Computed values

LuSbI6 in No. 5, +1% (001) biaxial strain | TM | calculated band gap 2.5 eV
NiAlMo2 in No. 65 | r²SCAN | mean magnitude of the group velocity on the Fermi surface 4.400 10⁵ m/s | spin polarization near E_F -18.75 % | largest atomic spin magnetic moment 0.378 μ_B | free-carrier plasma energy averaged over all directions 5.661 eV | (ρλ)_avg over directions 9.213 10⁻¹⁶ Ω m²
Mg4Sr4SiGe3 in No. 6 | GGA-PBEsol | K_0 45 GPa
Al2Ca6C in No. 12 | r2SCAN-L | calculated band gap 0.0 eV